Simulation summary

yttrium hafnium arsenide Y5Hf3As8 (space group R-3m, rhombohedral), Sb_{As} (next to 3 Hf and 3 Y), 1 of 16 replaced by LDA -> electronic density of states near the Fermi level (within about 0.4 eV) 0.330 states/eV per atom
AgHg2BS4 (space group Pmn21), Se substituting for S (site 3 of 3), 1 in 16 by HSE06 -> substitution energy 0.11 eV
Mg3Cd3SSe5 (space group Cm, monoclinic), Li_{Mg} (site 2 of 3), 1 of 9 replaced by MS2 (remark: doubtful: it includes the strain energy of another functional's geometry) -> substitution energy 1.72 eV
Cu3P2O8 (space group R3, rhombohedral), Sb_{P} (site 2 of 2), 1 of 4 replaced by PBEsol+DMFT (remark: not the ground state) -> maximum long-time d-shell magnetic moment in the paramagnetic phase 0.894 μB, maximum short-time (τ = 0) d-shell moment 0.955 μB
orthorhombic SrCuO2, In_{Sr}, 1 of 8 replaced by HSE06 (remark: doubtful: the cell isn't fully relaxed) -> substitution energy 3.90 eV
Ca3Ga2Ge2 (space group Immm), neutral Ge vacancy, 35-atom cell, from the pure elements by PET-MAD-S 1.6 (machine-learned potential) -> E_form 2.28 eV
cesium sodium titanium fluoride Cs2NaTiF6 (space group Fm-3m, cubic), (110) face, film 12.3 angstroms in thickness by r²SCAN -> computed Eg 0.49 eV
MgGaVS3Se (space group Cm, monoclinic) by r²SCAN -> net magnetization 0.29 μ_B/atom
Sr3Al2Sn2 (space group Immm), (100) surface, 6.7 Å film by HSE06 -> electronic density of states near the Fermi level (within about 0.2 eV) 0.638 states/eV per atom
La5Si2Te (space group Fmmm), neutral La vacancy (site 2 of 3), 32-atom cell, from the pure elements by r²SCAN (remark: doubtful: this method may have relaxed the cell to another structure than the given one) -> E_form 1.54 eV
silver bromide Ag3Br5 (space group C2/m, monoclinic) by r²SCAN -> mean Br–neighbor distance (2 nearest neighbors) 2.621 angstrom
intermetallic V2W(10-10) slab (space group P-3m1, trigonal), film 14.7 angstroms in thickness by r²SCAN -> surface energy per unit area 3.13 J/m2
ordered NbWSe3.5Te0.5 (space group P1, triclinic), As_{Se} (site 3 of 7), 1 of 14 replaced by MACE-MPA-0 (machine-learned potential) (remark: doubtful: it includes the strain energy of another functional's geometry) -> substitution energy 1.33 eV
Hf3Zr2Mn (space group Cmmm), (100) surface, 9.7 Å film by r²SCAN -> workfunction 3.86 eV
silver rhodium bromide Ag2RhBr6 (space group P-31m, trigonal), O_{i}^×, supercell size: 27 atoms, reference: pure elements by r2SCAN+D3(BJ) -> E_form 0.76 eV
zinc gold phosphide Zn4AuP7 (space group P1, triclinic), pair in the far arrangement by r²SCAN -> computed energy gap between occupied and unoccupied states 0.147 eV
In3Al5P8 (space group R3m), Ti substituting for Al (site 4 of 5), 1 in 20 by r²SCAN -> substitution energy 0.81 eV
intermetallic MgY2Ag(110) slab (space group P4/mmm, tetragonal), film 13.0 angstroms in thickness by r²SCAN -> electronic density of states near the Fermi level (within about 0.2 eV) 1.051 states/eV per atom
Na2TeI6 (space group R-3, rhombohedral) by TASK (remark: doubtful) -> electron band mass 1.95 mₑ
barium ferroniobate (space group Fm-3m, cubic) by r²SCAN (remark: not the ground state) -> cell parameter a 8.116 angstrom
zircon gadolinium orthovanadate by PBEsol -> maximum atom-resolved spin moment 6.876 μB
barium strontium vanadium oxide Ba2SrV2O8 (space group R-3m, rhombohedral) by PBEsol -> ΔE_mix vs. R-3m Ba3V2O8 and R-3m Sr3V2O8 16.01 meV/atom, hole eff. mass (directional harmonic avg.) 2.429 mₑ
magnesium yttrium aluminum germanide MgYAlGe2 (space group P3m1, trigonal), Li_{Mg}, 25% Li-doped by PBEsol -> electronic density of states near the Fermi level (within about 0.4 eV) 0.219 states/eV per atom
cubic indium digermanate, W_{Ge}, 1 of 8 replaced by r²SCAN (remark: doubtful: the moment doesn't fit the electron count, so bands are partly filled on this k-mesh) -> net magnetic moment of the simulation cell (spin only) 1.222 μB, maximum atom-resolved spin moment 0.629 μB
intermetallic Ba5Au2Bi (space group Fmmm, orthorhombic), La_{Ba} (14-fold site), 1 of 20 replaced by AM05 (remark: doubtful: it includes the strain energy of another functional's geometry) -> substitution energy 0.71 eV
CuGa2AsTe2(100) slab (space group I-4m2, tetragonal), film 8.3 angstroms in thickness by r2SCAN+rVV10+SOC (remark: doubtful: it includes the strain energy of another functional's geometry) -> surface energy per unit area 0.62 J/m2
SbTe5 (space group P2/m, monoclinic), P_{Sb}, 1 of 4 replaced by PBEsol (remark: doubtful: it relaxed to a cell whose proportions differ from the given one's by over 8%) -> substitution energy 0.84 eV
Hf2CSi (space group P63/mmc) by HSE06 (remark: doubtful: it includes the strain energy of another functional's geometry) -> E_form -0.86 eV/atom
2H-NbTe2 (space group P63/mmc), neutral Te-on-Nb antisite, 24-atom cell by HSE06+D3(BJ) -> electronic density of states near the Fermi level (within about 0.4 eV) 0.456 states/eV per atom
CdGeO3 perovskite (space group Pnma), (100) surface, 10.6 Å film by HSEsol+SOC -> ionization potential (IP) 6.91 eV
Sc3As2S(10-10) slab (space group P-3m1, trigonal), film 9.8 angstroms in thickness by optPBE-vdW -> computed Eg 0.00 eV
intermetallic Pt7Cu (space group Fm-3m, cubic), Bi_{Cu}, 1 of 4 replaced by r2SCAN+rVV10+SOC -> electronic density of states near the Fermi level (within about 0.4 eV) 1.028 states/eV per atom